Simulation summary

1. InGaAl2O6 (#146), uniaxial strain ∥ [0001]: +1%: r2SCAN+D3(BJ) computed band-gap energy 4.04 eV